We ran r²SCAN on HSE06 geometries on hafnium-site aluminum neighboring an interstitial copper atom (Al$_{\mathrm{Hf}}$–Cu$_{\mathrm{i}}$) in monoclinic hafnia (charge -1, spin 1/2, about C1 symmetry, nucleus: O with 1 Al at 1.89 Å, 1 Cu at 1.95 Å and 2 Hf at 2.12 to 2.16 Å, 1.95 Å from the atom with the most spin) (remark: this charge is never the stable one; the sign means little, as η is near 1) and found that its nuclear quadrupole coupling constant of ¹⁷O is -2.04 MHz.